With r²SCAN, we obtain for rhombohedral barium titanium oxide (remark: doubtful: it includes the strain energy of another functional's geometry) a relative energy vs. the Amm2 polymorph of -0.10 meV/atom.